DFT results

Q: What does r2SCAN+rVV10 give for CsLuMgSe3 [Cmcm]?
A: The first-neighbor distance r(Mg–Se) is 2.51 angstrom, the first-neighbor distance r(Lu–Se) is 2.84 angstrom and the first-neighbor distance r(Cs–Se) is 3.61 angstrom.